Within r2SCAN meta-GGA, trigonal F$_6$Li$_2$Zr is found to have an elastic constant C33 of 126.5 GPa, an elastic constant C44 of 52.68 GPa, a Poisson's ratio (Hill average) of 0.240, a longitudinal speed of sound in a polycrystal of 5.730 km/s, a transverse speed of sound in a polycrystal of 3.349 km/s and an elastic Debye temperature of 497.9 K.